Calculated properties

Task: estimate the r2SCAN meta-GGA result for Mo substituting for Fe in ScMnFe4 (F-43m) (3.12% Mo) (remark: doubtful).
Answer: lattice constant a 6.942 Å, mean distance from the doped site to its 6 nearest neighbours 2.485 Å and change in volume per atom -0.448 %